Task: estimate the RPBE result for HoRhSb(201) surface (Pnma).
Answer: non-dissociative N2 adsorption energy with the RPBE functional -0.71 eV

Q: What does RPBE give for Ru2Ir3(20-1) surface (C2/c)?
A: The non-dissociative N2 adsorption energy with the RPBE functional is -0.35 eV.